Calculated properties

Task: estimate the r2SCAN+rVV10 result for the reaction GeCl3* + H* → GeCl2* + HCl(g) (elimination from an adsorbed fragment; the group's Cl leaves with the other site's H, and its Ge atom bonds to that site) at two bonded surface atoms (Ge-GeCl3 and Ge-H) on Si(110) (rest of the surface covered with H) (cell area 1.25 nm²) (remark: the saddle may be that of another motion; so low a frequency is only rough).
Answer: TS imaginary frequency (lower bound) 25 1/cm

Task: estimate the r2SCAN+rVV10 result for the reaction O-BH2* + NH3 → O-BH(NH2)* + H2 (co-reactant's ligand exchange; following O-H* + BH3 → O-BH2* + H2; the grafted B is bonded to one O of the surface) on α-cristobalite SiO2(101) surface with 4.9 single silanol groups/nm² (cell area 1.63 nm²).
Answer: TS imaginary frequency (lower bound) 441 1/cm